Calculated properties

With MACE-MPA-0 (machine-learned potential), we obtain for the (100) surface of Ti2Pt3Zn (C2/m) (8.2 Å film) a γ_surf of 1.65 J/m2.

Calculations on NbMo3 (Fm-3m) with GGA-PBEsol yield an electronic density of states near the Fermi level (within about 0.2 eV) of 0.528 states/eV per atom, an avg. Fermi velocity v_F of 6.822 10⁵ m/s, a shear modulus (VRH average) of 111.2 GPa, a Hill Young's modulus E_H of 291.4 GPa, a single-crystal elastic constant C11 of 461.0 GPa and a single-crystal elastic constant C12 of 153.0 GPa.

With r²SCAN, we obtain for a neutral indium monovacancy in LiInS2 (Pna2_1) (32-atom supercell) an average nearest-neighbor outward relaxation at the defect site of -0.498 Å and a largest displacement magnitude among host-lattice atoms of 1.765 Å.

Calculations on a (11-20) slab of SrRhAs (P6_3/mmc) (6.2 Å thick) with DFT-LDA (remark: doubtful: it includes the strain energy of another functional's geometry) yield a γ_surf of 1.29 J/m2.